DFT results

- PbBa₇Cl₁₆ (Pm): r2SCAN+rVV10 density 4.21 g/cm³, energy above competing phases 2 meV/atom, cohesive energy 4.48 eV/atom
- CrSr₂SbO₆ (R-3): r2SCAN meta-GGA density 6.04 g/cm³, cohesive energy 5.23 eV/atom